Simulation summary

## hydroxylated m-HfO2(-111) termination (per nm²: 2.3 terminal OH, 2.3 μ-OH, 2.3 H2O), F atom (in C5HF6O2; bonded to C; one of 6 alike) of reacted hexafluoroacetylacetone (enol) (split into C5HF6O2 (on Hf) and H (on O)), coverage 0.76 per nm²
r²SCAN+rVV10 results
remark: other products may be lower
bond length F-C: 1.34 Å
height above the adsorbate-free surface's top heavy atom: 4.2 Å

## bare GaAs(110), F atom (bonded to C; 2.3 Å above the adsorbate-free surface's top heavy atom; one of 3 alike) of intact adsorbed hexafluoroacetylacetone (enol), coverage 0.74 per nm²
r²SCAN+rVV10 results
bond length F-C: 1.34 Å

## 4H-silicon carbide, fluorine–vacancy complex (F(i)–V(Si)), 4H polytype, charge -2, Cs symmetry
RPBE at r²SCAN's lattice results
bond length F-C (at the defect): 1.435 Å

## Ir(111)-(2×2) with 0.25 ML of O in fcc sites, F atom (bonded to C, and to Ir of the surface) of intact adsorbed CF3, coverage 0.98 per nm²
r²SCAN+rVV10 results
remark: a bond of the surface opens
bond length F-C: 1.46 Å
bond length F-Ir (to the surface): 2.34 Å
height above the adsorbate-free surface's top heavy atom: 1.1 Å